Q: What does r2SCAN give for Y3Ni2Sn7 (Cmmm)?
A: The PDOS(E<sub>F</sub>) of yttrium 4d orbitals per eV per atom of Y is 0.37, the PDOS(E<sub>F</sub>) of nickel 3d orbitals per eV per atom of Ni is 0.28, the PDOS(E<sub>F</sub>) of tin 5s orbitals per eV per atom of Sn is 0.052 and the PDOS(E<sub>F</sub>) of tin 5p orbitals per eV per atom of Sn is 0.19.

Q: What does r2SCAN give for Ca2NiPt3Al4 (P-4m2)?
A: The PDOS(E<sub>F</sub>) of calcium 3d orbitals per eV per atom of Ca is 0.38, the PDOS(E<sub>F</sub>) of nickel 3d orbitals per eV per atom of Ni is 0.76, the PDOS(E<sub>F</sub>) of platinum 5d orbitals per eV per atom of Pt is 0.24 and the PDOS(E<sub>F</sub>) of aluminum 3p orbitals per eV per atom of Al is 0.46.

Q: What does r2SCAN give for Zr<sub>5</sub>CP<sub>3</sub> (P6<sub>3</sub>/mcm, No. 193)?
A: The PDOS(E<sub>F</sub>) of zirconium 4d orbitals per eV per atom of Zr is 0.76, the PDOS(E<sub>F</sub>) of carbon 2p orbitals per eV per atom of C is 0.18 and the PDOS(E<sub>F</sub>) of phosphorus 3p orbitals per eV per atom of P is 0.13.

Q: What does r2SCAN give for La2Pd4PtGe3 (P-4m2)?
A: The PDOS(E<sub>F</sub>) of lanthanum 5d orbitals per eV per atom of La is 0.62, the PDOS(E<sub>F</sub>) of lanthanum 4f orbitals per eV per atom of La is 0.093, the PDOS(E<sub>F</sub>) of palladium 4d orbitals per eV per atom of Pd is 0.30, the PDOS(E<sub>F</sub>) of platinum 5d orbitals per eV per atom of Pt is 0.41, the PDOS(E<sub>F</sub>) of germanium 4s orbitals per eV per atom of Ge is 0.049 and the PDOS(E<sub>F</sub>) of germanium 4p orbitals per eV per atom of Ge is 0.61.

Q: What does r2SCAN+rVV10 give for InCeNa<sub>2</sub>Se<sub>4</sub> (P2/m, No. 10)?
A: The PDOS(E<sub>F</sub>) of cerium 5d orbitals per eV per atom of Ce is 0.043, the PDOS(E<sub>F</sub>) of cerium 4f orbitals per eV per atom of Ce is 2.36, the PDOS(E<sub>F</sub>) of indium 5s orbitals per eV per atom of In is 0.086, the PDOS(E<sub>F</sub>) of indium 5p orbitals per eV per atom of In is 0.002 and the PDOS(E<sub>F</sub>) of selenium 4p orbitals per eV per atom of Se is 0.013.

Task: estimate the r2SCAN+rVV10 result for La<sub>6</sub>As<sub>2</sub>Te<sub>3</sub>S (C2/m, No. 12).
Answer: PDOS(E<sub>F</sub>) of lanthanum 5d orbitals per eV per atom of La 0.58, PDOS(E<sub>F</sub>) of lanthanum 4f orbitals per eV per atom of La 0.10, PDOS(E<sub>F</sub>) of arsenic 4s orbitals per eV per atom of As 0.002, PDOS(E<sub>F</sub>) of arsenic 4p orbitals per eV per atom of As 0.050, PDOS(E<sub>F</sub>) of tellurium 5s orbitals per eV per atom of Te 0.002 and PDOS(E<sub>F</sub>) of tellurium 5p orbitals per eV per atom of Te 0.061

Task: estimate the r2SCAN result for NaCdGe (Imm2).
Answer: PDOS(E<sub>F</sub>) of cadmium 4d orbitals per eV per atom of Cd 0.008, PDOS(E<sub>F</sub>) of germanium 4s orbitals per eV per atom of Ge 0.022 and PDOS(E<sub>F</sub>) of germanium 4p orbitals per eV per atom of Ge 0.30

Q: What does r2SCAN give for Zn<sub>2</sub>Au<sub>10</sub>Sr (Fmmm, No. 69)?
A: The PDOS(E<sub>F</sub>) of strontium 4d orbitals per eV per atom of Sr is 0.32, the PDOS(E<sub>F</sub>) of gold 5d orbitals per eV per atom of Au is 0.071 and the PDOS(E<sub>F</sub>) of zinc 3d orbitals per eV per atom of Zn is 0.009.

Q: What does r2SCAN+rVV10 give for PdY<sub>2</sub>Te (Cmcm, No. 63)?
A: The PDOS(E<sub>F</sub>) of yttrium 4d orbitals per eV per atom of Y is 1.04, the PDOS(E<sub>F</sub>) of palladium 4d orbitals per eV per atom of Pd is 0.16, the PDOS(E<sub>F</sub>) of tellurium 5s orbitals per eV per atom of Te is 0.007 and the PDOS(E<sub>F</sub>) of tellurium 5p orbitals per eV per atom of Te is 0.12.

Q: What does r2SCAN give for ZnPtNi (Cm, No. 8)?
A: The PDOS(E<sub>F</sub>) of nickel 3d orbitals per eV per atom of Ni is 0.84, the PDOS(E<sub>F</sub>) of platinum 5d orbitals per eV per atom of Pt is 0.29 and the PDOS(E<sub>F</sub>) of zinc 3d orbitals per eV per atom of Zn is 0.011.

Task: estimate the r2SCAN result for hcp Ru.
Answer: PDOS(E<sub>F</sub>) of ruthenium 4d orbitals per eV per atom of Ru 0.72

Q: What does r2SCAN give for Bi<sub>2</sub>AgTeO<sub>8</sub> (C2/m, No. 12)?
A: The PDOS(E<sub>F</sub>) of silver 4d orbitals per eV per atom of Ag is 0.35, the PDOS(E<sub>F</sub>) of bismuth 6s orbitals per eV per atom of Bi is 0.30, the PDOS(E<sub>F</sub>) of bismuth 6p orbitals per eV per atom of Bi is 0.036, the PDOS(E<sub>F</sub>) of tellurium 5s orbitals per eV per atom of Te is 0.023, the PDOS(E<sub>F</sub>) of tellurium 5p orbitals per eV per atom of Te is 0.036 and the PDOS(E<sub>F</sub>) of oxygen 2p orbitals per eV per atom of O is 0.26.